Task: estimate the r2SCAN meta-GGA result for SnSi2O6 (C2/c).
Answer: B0 109 GPa

Q: What does r2SCAN+rVV10 give for YCd4 (I4/m)?
A: The B0 is 62 GPa.

Q: What does r2SCAN+rVV10 give for CaPt3Ge (P4mm)?
A: The B0 is 145 GPa.

Task: estimate the r2SCAN+rVV10 result for AgInGeS4 (I-4).
Answer: B0 40 GPa

Task: estimate the r2SCAN meta-GGA result for RbHI2 (I4/mcm).
Answer: B0 10 GPa

Task: estimate the r2SCAN meta-GGA result for LiTbS2 (R-3m).
Answer: B0 51 GPa

Q: What does r2SCAN meta-GGA give for La2Y2Rh3 (C2/m)?
A: The B0 is 61 GPa.

Task: estimate the r2SCAN meta-GGA result for CaTi2O4 (Cmcm).
Answer: B0 195 GPa